DFT results

wurtzite AsIn(10-10) slab (P63mc, hexagonal), AsIn-terminated, with AsIn beneath, from the bulk band edges by r2SCAN+rVV10 → CBM depth below vacuum 4.88 eV [measured: AsIn (cubic, F-43m): electron affinity 4.9 eV]
CaAl2Si2-type As2BaCd2 (P-3m1, trigonal), cadmium vacancy (V_Cd) by r2SCAN+rVV10 with HSE06 band edges → acceptor ionization energy (0/-1) 0.01 eV, (0/-1) level's depth below the conduction band minimum 0.97 eV, (-1/-2) level relative to the valence band maximum 0.05 eV, (-1/-2) level's depth below the conduction band minimum 0.93 eV
B5IMg8N10 (Imma, orthorhombic), antisite iodine on the nitrogen sublattice (I_N), site 16j at 0.14 0.12 0.1 by HSE06 (remark: further charges may be stable) → (+2/0) level relative to the valence band maximum 1.11 eV, (+2/0) level's depth below the conduction band minimum 2.82 eV
gittinsite (CaO7Si2Zr), nitrogen at the oxygen position (N_O), site 2b at 0 0.23 0.5, in the growth that favours it most by r2SCAN with HSE06 band edges → formation energy for EF in the middle of the band gap 1.44 eV
AsFHg2O4 (C2/c, monoclinic), arsenic vacancy (V_As) by DD-RSH-CAM → acceptor ionization energy (0/-1) 3.34 eV, (0/-1) level's depth below the conduction band minimum 0.41 eV, (-1/-2) level relative to the valence band maximum 3.69 eV, (-1/-2) level's depth below the conduction band minimum 0.06 eV
MgTi5O10 (P21/m), (001) surface, ending in 2 O over MgO by r2SCAN → surface energy 0.86 J m⁻²
hexagonal diamond Si (P63/mmc, hexagonal), interstitial hydrogen atom (H_i) by r2SCAN with HSE06 band edges → (+1/-1) level relative to the valence band maximum 0.51 eV, (+1/-1) level's depth below the conduction band minimum 0.46 eV
SrMg2P2 (P-3m1), (10-11) surface, ending in Mg over P, from the bulk band edges by HSE06 → CBM depth below vacuum 2.00 eV